formula  space group  method  lowest optical phonon at the zone centre (negative if imaginary) [cm⁻¹]
CaS3  Aea2  SOGGA  -46.58
CGe12Si3  P3m1, no. 156  PET-OMAD-S (machine-learned potential)  33.30